- gas-phase reaction Ti(NH$_2$)$_3$Cl + NH$_3$ → Ti(NH$_2$)$_4$ + HCl: collision-limit rate theory on PW6B95-D3(BJ)//ωB97X-D3(BJ) (remark: the same calculation in ωB97M-V missed its lab check on rates; no saddle was found, and the real rate may be far lower) log10 of the upper-bound bimolecular rate constant in cm³/(molecule·s) at 100 °C (high-pressure limit) -23.8, log10 of the upper-bound bimolecular rate constant in cm³/(molecule·s) at 200 °C (high-pressure limit) -20.6, log10 of the upper-bound bimolecular rate constant in cm³/(molecule·s) at 300 °C (high-pressure limit) -18.5, log10 of the upper-bound bimolecular rate constant in cm³/(molecule·s) at 400 °C (high-pressure limit) -17.0
- the gas-phase abstraction Al(C2H5)3 + Br → Al(CH3CH)(C2H5)2 + HBr: collision-limit rate theory on PBE0-D3(BJ)//ωB97X-D3(BJ) (remark: no saddle was found, and the real rate may be far lower; the pair may be trapped as a complex) log10 of the upper-bound bimolecular rate constant in cm³/(molecule·s) at 100 °C (high-pressure limit) -10.0, log10 of the upper-bound bimolecular rate constant in cm³/(molecule·s) at 200 °C (high-pressure limit) -9.7, log10 of the upper-bound bimolecular rate constant in cm³/(molecule·s) at 300 °C (high-pressure limit) -9.5, log10 of the upper-bound bimolecular rate constant in cm³/(molecule·s) at 400 °C (high-pressure limit) -9.4
- gas-phase NiCl2 + (CH3)2NNH2 ⟶ Ni(CH3N(CH3)NH)Cl + HCl: collision-limit rate theory on PBE0-D3(BJ)//ωB97X-D3(BJ) (remark: the same calculation in ωB97M-V missed its lab check on rates; no saddle was found, and the real rate may be far lower; a ground state's spin is unsure; the pair may be trapped as a complex) log10 of the upper-bound bimolecular rate constant in cm³/(molecule·s) at 100 °C (high-pressure limit) -15.0, log10 of the upper-bound bimolecular rate constant in cm³/(molecule·s) at 200 °C (high-pressure limit) -13.8, log10 of the upper-bound bimolecular rate constant in cm³/(molecule·s) at 300 °C (high-pressure limit) -12.9, log10 of the upper-bound bimolecular rate constant in cm³/(molecule·s) at 400 °C (high-pressure limit) -12.4
- insertion channel of the gas-phase SiF$_2$ + Ta(CH$_3$)$_3$Cl$_2$ reaction leading to Ta(SiClF$_2$)(CH$_3$)$_3$Cl: collision-limit rate theory on r2SCAN-D4//ωB97X-D3(BJ) (remark: the same calculation in ωB97M-V missed its lab check on rates; no saddle was found, and the real rate may be far lower; may be far slower at low pressure) log10 of the upper-bound bimolecular rate constant in cm³/(molecule·s) at 100 °C (high-pressure limit) -9.5, log10 of the upper-bound bimolecular rate constant in cm³/(molecule·s) at 200 °C (high-pressure limit) -9.5, log10 of the upper-bound bimolecular rate constant in cm³/(molecule·s) at 300 °C (high-pressure limit) -9.4, log10 of the upper-bound bimolecular rate constant in cm³/(molecule·s) at 400 °C (high-pressure limit) -9.4
- vapor-phase ligand metathesis of Sc(CH$_3$)$_2$Br with Al(CH$_3$)$_3$ giving Sc(CH$_3$)$_3$ and Al(CH$_3$)$_2$Br: collision-limit rate theory on ωB97M-V//ωB97X-D3(BJ) (remark: not checked against measurements; no saddle was found, and the real rate may be far lower; the pair may be trapped as a complex) log10 of the upper-bound bimolecular rate constant in cm³/(molecule·s) at 100 °C (high-pressure limit) -18.3, log10 of the upper-bound bimolecular rate constant in cm³/(molecule·s) at 200 °C (high-pressure limit) -16.2, log10 of the upper-bound bimolecular rate constant in cm³/(molecule·s) at 300 °C (high-pressure limit) -14.8, log10 of the upper-bound bimolecular rate constant in cm³/(molecule·s) at 400 °C (high-pressure limit) -13.9
- gas-phase reaction ScCl$_3$ + CH$_3$SH → Sc(CH$_3$S)Cl$_2$ + HCl: collision-limit rate theory on PBE0-D3(BJ)//ωB97X-D3(BJ) (remark: the same calculation in ωB97M-V missed its lab check on rates; no saddle was found, and the real rate may be far lower) log10 of the upper-bound bimolecular rate constant in cm³/(molecule·s) at 100 °C (high-pressure limit) -19.3, log10 of the upper-bound bimolecular rate constant in cm³/(molecule·s) at 200 °C (high-pressure limit) -17.3, log10 of the upper-bound bimolecular rate constant in cm³/(molecule·s) at 300 °C (high-pressure limit) -15.9, log10 of the upper-bound bimolecular rate constant in cm³/(molecule·s) at 400 °C (high-pressure limit) -15.0
- gas-phase ligand exchange MnCp2 + AlCl3 → MnCpCl + AlCpCl2: collision-limit rate theory on PBE0-D3(BJ)//ωB97X-D3(BJ) (remark: not checked against measurements; no saddle was found, and the real rate may be far lower; a ground state's spin is unsure; one step's saddle wasn't found in DFT; the pair may be trapped as a complex) log10 of the upper-bound bimolecular rate constant in cm³/(molecule·s) at 100 °C (high-pressure limit) -9.6, log10 of the upper-bound bimolecular rate constant in cm³/(molecule·s) at 200 °C (high-pressure limit) -9.6, log10 of the upper-bound bimolecular rate constant in cm³/(molecule·s) at 300 °C (high-pressure limit) -9.5, log10 of the upper-bound bimolecular rate constant in cm³/(molecule·s) at 400 °C (high-pressure limit) -9.5
- protolysis of Ir(Me-amd)(CO)$_2$ by CH$_3$OH in the gas phase, giving Ir(CH$_3$O)(CO)$_2$ and HMe-amd, HMe-amd: N,N'-dimethylacetamidine, Me-amd: N,N'-dimethylacetamidinate: collision-limit rate theory on PW6B95-D3(BJ)//ωB97X-D3(BJ) (remark: the same calculation in ωB97M-V missed its lab check on rates; no saddle was found, and the real rate may be far lower) log10 of the upper-bound bimolecular rate constant in cm³/(molecule·s) at 100 °C (high-pressure limit) -25.4, log10 of the upper-bound bimolecular rate constant in cm³/(molecule·s) at 200 °C (high-pressure limit) -21.6, log10 of the upper-bound bimolecular rate constant in cm³/(molecule·s) at 300 °C (high-pressure limit) -19.1, log10 of the upper-bound bimolecular rate constant in cm³/(molecule·s) at 400 °C (high-pressure limit) -17.3
- gas-phase oxidative addition Rh(MeCp) + GeH4 → RhH(GeH3)(MeCp): collision theory for hard spheres 5 Å across (remark: not checked against measurements; no saddle was found, and the real rate may be far lower; one step's saddle wasn't found in DFT; needs a change of spin, so may be far slower; may be far slower at low pressure) log10 of the upper limit to the high-pressure rate constant (cm³ molecule⁻¹ s⁻¹) for the singlet pathway at 100 °C -9.5, log10 of the upper limit to the high-pressure rate constant (cm³ molecule⁻¹ s⁻¹) for the singlet pathway at 200 °C -9.5, log10 of the upper limit to the high-pressure rate constant (cm³ molecule⁻¹ s⁻¹) for the singlet pathway at 300 °C -9.4, log10 of the upper limit to the high-pressure rate constant (cm³ molecule⁻¹ s⁻¹) for the singlet pathway at 400 °C -9.4
- gas-phase protolytic ligand exchange between InF$_3$ and HN(CH$_3$)$_2$ forming In(N(CH$_3$)$_2$)F$_2$ and HF: collision-limit rate theory on CCSD(T)//ωB97X-D3(BJ) (remark: the same calculation in ωB97M-V missed its lab check on rates; no saddle was found, and the real rate may be far lower; the pair may be trapped as a complex) log10 of the upper-bound bimolecular rate constant in cm³/(molecule·s) at 100 °C (high-pressure limit) -12.5, log10 of the upper-bound bimolecular rate constant in cm³/(molecule·s) at 200 °C (high-pressure limit) -12.0, log10 of the upper-bound bimolecular rate constant in cm³/(molecule·s) at 300 °C (high-pressure limit) -11.7, log10 of the upper-bound bimolecular rate constant in cm³/(molecule·s) at 400 °C (high-pressure limit) -11.5
- the gas-phase ligand exchange WOF4 + Al(CH3)2Cl → WOClF3 + Al(CH3)2F: collision-limit rate theory on CCSD(T)//ωB97X-D3(BJ) (remark: not checked against measurements; no saddle was found, and the real rate may be far lower; a second search found a slower path, over a saddle) log10 of the upper-bound bimolecular rate constant in cm³/(molecule·s) at 100 °C (high-pressure limit) -9.6, log10 of the upper-bound bimolecular rate constant in cm³/(molecule·s) at 200 °C (high-pressure limit) -9.6, log10 of the upper-bound bimolecular rate constant in cm³/(molecule·s) at 300 °C (high-pressure limit) -9.5, log10 of the upper-bound bimolecular rate constant in cm³/(molecule·s) at 400 °C (high-pressure limit) -9.5
- the gas-phase ligand exchange HfH2(CH3O)2 + BH3 → HfH3(CH3O) + BH2OCH3: collision-limit rate theory on PBE0-D3(BJ)//ωB97X-D3(BJ) (remark: not checked against measurements; no saddle was found, and the real rate may be far lower; the pair may be trapped as a complex) log10 of the upper-bound bimolecular rate constant in cm³/(molecule·s) at 100 °C (high-pressure limit) -16.2, log10 of the upper-bound bimolecular rate constant in cm³/(molecule·s) at 200 °C (high-pressure limit) -14.7, log10 of the upper-bound bimolecular rate constant in cm³/(molecule·s) at 300 °C (high-pressure limit) -13.7, log10 of the upper-bound bimolecular rate constant in cm³/(molecule·s) at 400 °C (high-pressure limit) -13.0
- gas-phase protolysis Co(tmeda)Cl2 + HN(CH3)2 → Co(N(CH3)2)(tmeda)Cl + HCl, tmeda: tetramethylethylenediamine: collision-limit rate theory on PW6B95-D3(BJ)//ωB97X-D3(BJ) (remark: the same calculation in ωB97M-V missed its lab check on rates; no saddle was found, and the real rate may be far lower) log10 of the upper-bound bimolecular rate constant in cm³/(molecule·s) at 100 °C (high-pressure limit) -29.1, log10 of the upper-bound bimolecular rate constant in cm³/(molecule·s) at 200 °C (high-pressure limit) -25.2, log10 of the upper-bound bimolecular rate constant in cm³/(molecule·s) at 300 °C (high-pressure limit) -22.6, log10 of the upper-bound bimolecular rate constant in cm³/(molecule·s) at 400 °C (high-pressure limit) -20.8
- gas-phase reaction WCl5 + Si(OSiH3)3 → WCl4 + SiCl(OSiH3)3, second reactant: a molecular model of an E′ centre, which is a threefold Si with an unpaired electron; surface modeled: silica: collision theory for hard spheres 5 Å across (remark: not checked against measurements; no saddle was found, and the real rate may be far lower; one step's saddle wasn't found in DFT) log10 of the upper-bound bimolecular rate constant in cm³/(molecule·s) at 100 °C (high-pressure limit) -9.7, log10 of the upper-bound bimolecular rate constant in cm³/(molecule·s) at 200 °C (high-pressure limit) -9.6, log10 of the upper-bound bimolecular rate constant in cm³/(molecule·s) at 300 °C (high-pressure limit) -9.6, log10 of the upper-bound bimolecular rate constant in cm³/(molecule·s) at 400 °C (high-pressure limit) -9.6
- gas-phase reaction CuI + H$_2$O$_2$ → Cu(OOH) + HI: collision-limit rate theory on r2SCAN-D4//ωB97X-D3(BJ) (remark: the same calculation in ωB97M-V missed its lab check on rates; no saddle was found, and the real rate may be far lower) log10 of the upper-bound bimolecular rate constant in cm³/(molecule·s) at 100 °C (high-pressure limit) -28.5, log10 of the upper-bound bimolecular rate constant in cm³/(molecule·s) at 200 °C (high-pressure limit) -24.3, log10 of the upper-bound bimolecular rate constant in cm³/(molecule·s) at 300 °C (high-pressure limit) -21.6, log10 of the upper-bound bimolecular rate constant in cm³/(molecule·s) at 400 °C (high-pressure limit) -19.7
- the gas-phase protolysis ScCl3 + CH3OH → Sc(CH3O)Cl2 + HCl: collision-limit rate theory on PW6B95-D3(BJ)//ωB97X-D3(BJ) (remark: the same calculation in ωB97M-V missed its lab check on rates; no saddle was found, and the real rate may be far lower; the pair may be trapped as a complex) log10 of the upper-bound bimolecular rate constant in cm³/(molecule·s) at 100 °C (high-pressure limit) -11.1, log10 of the upper-bound bimolecular rate constant in cm³/(molecule·s) at 200 °C (high-pressure limit) -10.8, log10 of the upper-bound bimolecular rate constant in cm³/(molecule·s) at 300 °C (high-pressure limit) -10.6, log10 of the upper-bound bimolecular rate constant in cm³/(molecule·s) at 400 °C (high-pressure limit) -10.4
- vapor-phase ligand metathesis of HfH$_3$Cl with SiH$_4$ giving HfH$_4$ and SiH$_3$Cl: collision-limit rate theory on CCSD(T)//ωB97X-D3(BJ) (remark: not checked against measurements; no saddle was found, and the real rate may be far lower) log10 of the upper-bound bimolecular rate constant in cm³/(molecule·s) at 100 °C (high-pressure limit) -29.6, log10 of the upper-bound bimolecular rate constant in cm³/(molecule·s) at 200 °C (high-pressure limit) -25.3, log10 of the upper-bound bimolecular rate constant in cm³/(molecule·s) at 300 °C (high-pressure limit) -22.5, log10 of the upper-bound bimolecular rate constant in cm³/(molecule·s) at 400 °C (high-pressure limit) -20.6
- gas-phase reaction TaH$_3$F$_2$ + H$_2$ → TaH$_4$F + HF: collision-limit rate theory on PBE0-D3(BJ)//ωB97X-D3(BJ) (remark: the same calculation in ωB97M-V missed its lab check on rates; no saddle was found, and the real rate may be far lower) log10 of the upper-bound bimolecular rate constant in cm³/(molecule·s) at 100 °C (high-pressure limit) -37.8, log10 of the upper-bound bimolecular rate constant in cm³/(molecule·s) at 200 °C (high-pressure limit) -31.3, log10 of the upper-bound bimolecular rate constant in cm³/(molecule·s) at 300 °C (high-pressure limit) -27.1, log10 of the upper-bound bimolecular rate constant in cm³/(molecule·s) at 400 °C (high-pressure limit) -24.1
- vapor-phase conversion of RuF5 and Al(CH3)2Cl into RuClF4 and Al(CH3)2F by exchange of ligands: collision theory for hard spheres 5 Å across (remark: not checked against measurements; no saddle was found, and the real rate may be far lower; one step's saddle wasn't found in DFT; the pair may be trapped as a complex) log10 of the upper-bound bimolecular rate constant in cm³/(molecule·s) at 100 °C (high-pressure limit) -9.6, log10 of the upper-bound bimolecular rate constant in cm³/(molecule·s) at 200 °C (high-pressure limit) -9.5, log10 of the upper-bound bimolecular rate constant in cm³/(molecule·s) at 300 °C (high-pressure limit) -9.5, log10 of the upper-bound bimolecular rate constant in cm³/(molecule·s) at 400 °C (high-pressure limit) -9.4
- gas-phase reaction HfH$_3$Cl + H$_2$ → HfH$_4$ + HCl: collision-limit rate theory on ωB97M-V//ωB97X-D3(BJ) (remark: this method missed its lab check on rates; no saddle was found, and the real rate may be far lower) log10 of the upper-bound bimolecular rate constant in cm³/(molecule·s) at 100 °C (high-pressure limit) -38.4, log10 of the upper-bound bimolecular rate constant in cm³/(molecule·s) at 200 °C (high-pressure limit) -32.1, log10 of the upper-bound bimolecular rate constant in cm³/(molecule·s) at 300 °C (high-pressure limit) -28.1, log10 of the upper-bound bimolecular rate constant in cm³/(molecule·s) at 400 °C (high-pressure limit) -25.2
- the gas-phase ligand exchange RhCl(PF3)2 + Al(C2H5)3 → Rh(C2H5)(PF3)2 + Al(C2H5)2Cl: collision theory for hard spheres 5 Å across (remark: not checked against measurements; no saddle was found, and the real rate may be far lower; one step's saddle wasn't found in DFT) log10 of the upper-bound bimolecular rate constant in cm³/(molecule·s) at 100 °C (high-pressure limit) -9.6, log10 of the upper-bound bimolecular rate constant in cm³/(molecule·s) at 200 °C (high-pressure limit) -9.6, log10 of the upper-bound bimolecular rate constant in cm³/(molecule·s) at 300 °C (high-pressure limit) -9.5, log10 of the upper-bound bimolecular rate constant in cm³/(molecule·s) at 400 °C (high-pressure limit) -9.5
- gas-phase abstraction Si(CH3)3(N(CH3)2) + Br → Si(CH3)3(N(CH2)(CH3)) + HBr: collision-limit rate theory on r2SCAN-D4//ωB97X-D3(BJ) (remark: no saddle was found, and the real rate may be far lower) log10 of the upper-bound bimolecular rate constant in cm³/(molecule·s) at 100 °C (high-pressure limit) -9.5, log10 of the upper-bound bimolecular rate constant in cm³/(molecule·s) at 200 °C (high-pressure limit) -9.4, log10 of the upper-bound bimolecular rate constant in cm³/(molecule·s) at 300 °C (high-pressure limit) -9.4, log10 of the upper-bound bimolecular rate constant in cm³/(molecule·s) at 400 °C (high-pressure limit) -9.4
- gas-phase reaction TaH(CH$_3$)$_3$Cl + H$_2$ → TaH$_2$(CH$_3$)$_3$ + HCl: collision-limit rate theory on r2SCAN-D4//ωB97X-D3(BJ) (remark: the same calculation in ωB97M-V missed its lab check on rates; no saddle was found, and the real rate may be far lower) log10 of the upper-bound bimolecular rate constant in cm³/(molecule·s) at 100 °C (high-pressure limit) -31.8, log10 of the upper-bound bimolecular rate constant in cm³/(molecule·s) at 200 °C (high-pressure limit) -26.6, log10 of the upper-bound bimolecular rate constant in cm³/(molecule·s) at 300 °C (high-pressure limit) -23.2, log10 of the upper-bound bimolecular rate constant in cm³/(molecule·s) at 400 °C (high-pressure limit) -20.9
- gas-phase reaction Nb(NH$_2$)$_3$Cl$_2$ + NH$_3$ → Nb(NH$_2$)$_4$Cl + HCl: collision-limit rate theory on r2SCAN-D4//ωB97X-D3(BJ) (remark: the same calculation in ωB97M-V missed its lab check on rates; no saddle was found, and the real rate may be far lower; a second search found a slower path, over a saddle) log10 of the upper-bound bimolecular rate constant in cm³/(molecule·s) at 100 °C (high-pressure limit) -19.8, log10 of the upper-bound bimolecular rate constant in cm³/(molecule·s) at 200 °C (high-pressure limit) -17.6, log10 of the upper-bound bimolecular rate constant in cm³/(molecule·s) at 300 °C (high-pressure limit) -16.2, log10 of the upper-bound bimolecular rate constant in cm³/(molecule·s) at 400 °C (high-pressure limit) -15.2